First-principles data

1. an extra H atom in amorphous W4N, in one cell, at the highest saddle of the easiest endless path, with nearby atoms W 1.76, W 1.77, W 1.79 Å away: DFT-r2SCAN (remark: a learned potential made the glass) atoms-in-molecules (AIM) net charge on the H atom -0.54 e, approx. partial volume V_H 3.7 Å^3, maximum atomic displacement in the host (occurring for W) 0.16 Å
2. carborundum (P6_3mc), interstitial hydrogen at the (0001) quadruple Shockley stacking fault, (4,4) in Zhdanov notation,, polytype 4H, Zhdanov numbers along the outward normal of the Si face, net charge +1: r2SCAN (VASP) (remark: a relaxation didn't converge) Q_B(H) at the energetically lowest site near mid-fault 0.0 e, shortest H-C distance on the lowest site near the fault's middle 1.114 Å
3. rhenium (P6_3/mmc), interstitial hydrogen atom at an I₂-type stacking fault on (0001): DFT-r2SCAN QTAIM charge of H at the energetically most favorable site in the fault -0.35 e, distance between hydrogen and its closest atom at the energetically most favorable site in the fault 1.942 Å, Bader charge of H far from the fault -0.34 e, d_NN(H) far from the fault 1.985 Å, V_rel (far from the fault) 1.8 Å^3
4. an O vacancy holding one H in amorphous In-Ga oxide (In:Ga = 1:5), charge 0, with H bonded to Ga at 1.63 Å, In at 2.36 Å, and 2.60 Å from the nearest O: DFT-r2SCAN (remark: a learned potential made the glass) net charge on H by Bader partitioning -0.49 e